Computed values

intermetallic FeCoPt (space group I4mm, no. 107), (100) facet, film thickness 5.3 Å by GGA-PBEsol => surface energy 2.16 J/m²
TaCuGaAl (space group Pmmm), neutral Ta vacancy, 32-atom cell by r²SCAN => mean outward shift of the defect site's first shell of neighbours -0.070 Å, largest shift of a host atom 0.111 Å